Calculated properties

At the r2SCAN meta-GGA level, the asymmetric Σ3 [1-10] tilt boundary in NaCl-type HfN with (22-1) of one grain facing (001) of the other (remark: not checked against measurements; a lower structure may exist) shows a γ$_{GB}$ of 1.296 J/m2 and a V$_{exc}$/A of 0.70 Å.
At the RPBE level, the (313) twin boundary in C54 TiSi2 (with a the shortest axis and c the longest) (remark: not checked against measurements) shows a γ$_{GB}$ of 1.258 J/m2.
According to DFT (PBEsol), the Σ43 (556)[1-10] symmetric tilt grain boundary in bcc Ta (remark: the same calculation in r2SCAN missed its lab check; a lower structure may exist; may depend on the cell's size) has a γ$_{GB}$ of 1.422 J/m2.
At the r2SCAN meta-GGA level, the Σ33 (441)[1-10] symmetric tilt grain boundary in fcc Ir (remark: this method missed its lab check; may include another fault beside the boundary) shows a γ$_{GB}$ of 1.689 J/m2 and an excess volume divided by interface area, δV of 0.33 Å.
According to r2SCAN meta-GGA, a twin boundary on the (20-25) plane of WC-type MoP (remark: not checked against measurements; a lower structure may exist; may depend on the cell's size) has a γ$_{GB}$ of 1.671 J/m2 and an excess volume divided by interface area, δV of 0.28 Å.
At the RPBE level, the asymmetric 59° (-3 1 7)/(0 0 -1) bicrystal boundary in NiSi (MnP prototype) (remark: not checked against measurements; a lower structure may exist) shows a γ$_{GB}$ of 1.07 J/m2.
According to RPBE, the Σ57 (871)[-111] symmetric tilt grain boundary in fcc Cu (remark: the same calculation in r2SCAN missed its lab check; a lower structure may exist; may depend on the cell's size) has a γ$_{GB}$ of 0.545 J/m2.
According to HSE06 hybrid DFT, the Σ37 (610)[001] symmetric tilt grain boundary in diamond-cubic Ge (remark: not checked against measurements; may depend on the cell's size) has a γ$_{GB}$ of 0.610 J/m2.
According to RPBE, the asymmetric 61.9° grain boundary (1 -5 5)/(-7 -1 1) (Σ17) in bcc W (remark: not checked against measurements; a lower structure may exist) has a γ$_{GB}$ of 2.33 J/m2.
According to RPBE, (20-25)[1-210] symmetric tilt grain boundary in hcp Ru (remark: the same calculation in r2SCAN missed its lab check) has a γ$_{GB}$ of 1.439 J/m2.
At the r2SCAN meta-GGA level, the Σ39 (111) twist grain boundary in fcc Rh (remark: this method missed its lab check) shows a γ$_{GB}$ of 0.673 J/m2 and an excess volume divided by interface area, δV of 0.11 Å.
According to RPBE, the fcc Al Σ67(972)/[-111] symmetric tilt GB (remark: the same calculation in r2SCAN missed its lab check) has a γ$_{GB}$ of 0.466 J/m2.
At the RPBE level, an asymmetric 47° GB with boundary planes (-3 7 -6) and (-3 1 -6) in WSi$_2$ with the C11b structure (remark: not checked against measurements; a lower structure may exist) shows a γ$_{GB}$ of 2 J/m2.
At the HSE06 hybrid DFT level, the Σ25 (710)[001] symmetric tilt grain boundary in diamond-cubic Si (remark: not checked against measurements) shows a γ$_{GB}$ of 0.738 J/m2.
According to r2SCAN meta-GGA, the (213) twin interface in beta-tin (remark: this method missed its lab check; r2SCAN puts another bulk phase lower; a lower structure may exist; may depend on the cell's size; sensitive to the k-points) has a γ$_{GB}$ of 0.235 J/m2 and a V$_{exc}$/A of 0.34 Å.
According to DFT (PBEsol), the asymmetric 21.8° grain boundary (1 -5 3)/(1 -17 5) (Σ21) in CsCl-type NiAl (remark: not checked against measurements; may depend on the cell's size) has a γ$_{GB}$ of 1.27 J/m2.
According to r2SCAN meta-GGA, the Σ13 (320)[001] symmetric tilt grain boundary in rock-salt MgO (remark: not checked against measurements) has a γ$_{GB}$ of 1.803 J/m2 and a V$_{exc}$/A of 0.51 Å.
According to RPBE, the asymmetric 43.2° grain boundary (5 -8 4)/(-10 -2 1) (Σ35) in bcc Mo (remark: not checked against measurements) has a γ$_{GB}$ of 1.82 J/m2.
According to r2SCAN meta-GGA, an asymmetric 39° GB with boundary planes (2 -1 2) and (3 -7 14) in MoSi$_2$ with the C11b structure (remark: not checked against measurements; a lower structure may exist) has a γ$_{GB}$ of 2.39 J/m2.
At the RPBE level, the asymmetric 52.2° grain boundary (3 -4 0)/(2 -11 10) (Σ75) in L12 Al3Sc (remark: not checked against measurements) shows a γ$_{GB}$ of 0.97 J/m2.
At the RPBE level, the Σ = 17 symmetrical [1-10] tilt boundary on the (334) plane in f.c.c. gold (remark: the same calculation in r2SCAN missed its lab check; a lower structure may exist; may depend on the cell's size) shows a γ$_{GB}$ of 0.212 J/m2.
At the r2SCAN meta-GGA level, the (30-32)[1-210] symmetric tilt grain boundary of hcp Zr (remark: this method missed its lab check; a lower structure may exist; may depend on the cell's size) shows a γ$_{GB}$ of 0.545 J/m2 and an excess volume divided by interface area, δV of -0.01 Å.
According to RPBE, the Σ5 (001) twist grain boundary in CsCl-type RuAl (remark: not checked against measurements; a lower structure may exist) has a γ$_{GB}$ of 1.498 J/m2.
According to RPBE, the (21-34) twin boundary in hcp Ti (remark: the same calculation in r2SCAN missed its lab check; the boundary is a wide layer) has a γ$_{GB}$ of 0.739 J/m2.